Eu2Cu6P5 (space group I4/mmm) was studied in r²SCAN, where its Δa/a (%) per 1% ΔV/V equals 0.33 and its % change in c per 1% change in cell volume equals 0.33. LaV3O9 (space group P21/m) was studied in r²SCAN, where its Δa/a (%) per 1% ΔV/V equals 0.63, its axial strain ε_b (%) at a volume strain of 1% equals 0.18 and its % change in c per 1% change in cell volume equals 0.09. Within r2SCAN+U, calcium manganite (space group Pnma) is found to have a Δa/a (%) per 1% ΔV/V of 0.36, an axial strain ε_b (%) at a volume strain of 1% of 0.33 and a % change in c per 1% change in cell volume of 0.31. ordered In0.5Ga0.5F2 (space group Cmcm) was studied in r²SCAN, where its Δa/a (%) per 1% ΔV/V equals 0.14, its axial strain ε_b (%) at a volume strain of 1% equals 0.84 and its % change in c per 1% change in cell volume equals 0.02.